Simulation summary

1. CaCuO2 [P4/mmm], Ag substituting for Ca, 1 in 8: GGA-PBEsol energy of substitution 6.7 eV